At the PBEsol level, tetragonal CsNaCl2 in P4/nmm shows a CBM effective mass of 0.40 m_e.
At the SevenNet-l3i5 (machine-learned potential) level, LaTi3 in P-6m2 shows a Hill shear modulus of 7.91 GPa, a Hill-averaged Young's modulus of 23.02 GPa, a second-order elastic constant C11 of 106.7 GPa, a second-order elastic constant C12 of 102.4 GPa, a second-order elastic constant C13 of 59.83 GPa and a second-order elastic constant C33 of 128.4 GPa.
According to PBEsol, TaNbCo6Al4 in I4/mmm has a DOS within ~0.4 eV of EF of 0.588 states/eV per atom.
According to r2SCAN+rVV10, monoclinic SnCl2 in C2/m (+1.2% equibiaxial strain in (100)) has a lowest optical phonon frequency at Γ (imaginary shown as negative) of -48.43 cm^-1.
At the PBEsol level, SrCa5O6 in C2/m (remark: doubtful) shows a CBM effective mass of 0.54 m_e.
According to HSE06, Hf3VC4 in Pm-3m (remark: without LO-TO splitting) has a top zone-centre optical mode of 633 cm^-1.
At the MACE-MPA-0 (machine-learned potential) level, tetragonal Co4Pd3Pt in I4/mmm shows a bulk modulus of 192 GPa.
At the LDA level, monoclinic TaSb4 in C2/c (remark: doubtful: it includes the strain energy of another functional's geometry) shows an E_f of 0.14 eV/atom.
At the r2SCAN level, AgSbF6 in R-3 (remark: doubtful: it relaxed to a cell whose proportions differ from the given one's by over 8%) shows a static k value of 4.7.
According to PET-OMat-S (machine-learned potential), rhombohedral CaScTeSe in R3m (remark: without LO-TO splitting) has a top zone-centre optical mode of 213 cm^-1.
At the PBEsol level, monoclinic Sn4GeSi3 in Cm shows a vL (polycrystal) of 4.763 km/s, an isotropic aggregate VS of 2.776 km/s and an elastic-constant Debye temperature TD of 304.4 K.
At the PBEsol level, AgAuInBS4 in I-4 shows an E_f of -0.30 eV/atom.